DFT results

crystal & symmetry & functional & spectral width of the indefinite-permittivity range [eV] & interband ε$_2$ averaged over 800–2500 nm \\
\hline
LaYCu2Ga2 & P-3m1 & r²SCAN & 0.00 & 33 \\
ZrTa$_3$C$_4$ & I4/mmm & r²SCAN & 0.00 & 13 \\
CaCo$_2$PtSi$_2$ & Imma & r²SCAN & 0.00 & 33 \\
La$_2$ScZn$_3$Ga$_4$ & P-4m2 & r²SCAN & 0.00 & 39 \\
Sr$_2$Pt$_4$ZnSi$_3$ & P-4m2 & r²SCAN & 0.00 & 39 \\
Y$_3$Rh$_7$Pd$_2$ & R-3m & r²SCAN & 0.00 & 62 \\
Sc$_2$Mg$_3$Ag$_3$ & R3m & r²SCAN & 0.00 & 35 \\
Pt$_2$AuZn$_4$ & Cmmm & r²SCAN & 0.00 & 31 \\
Hf$_2$TaAg & P4/mmm & r²SCAN & 0.00 & 44 \\
ordered PdSn$_{0.5}$Ge$_{0.5}$ & Pmc2$_1$ & r²SCAN & 0.00 & 35 \\
Y$_2$ScPd$_2$ & P4/mbm & r²SCAN & 0.00 & 41 \\
CaScAg2 & P4/mmm & r²SCAN & 0.00 & 22 \\
La$_3$AgZn$_3$ & Imm2 & r²SCAN & 0.00 & 51 \\
AgZn$_6$Ga$_2$ & Immm & r²SCAN & 0.00 & 45 \\
NiAu$_6$Zn$_{12}$ & R-3m & r²SCAN & 0.00 & 55 \\
Y$_5$Cu$_2$Au$_3$Al$_{15}$ & I4mm & r²SCAN & 0.00 & 36 \\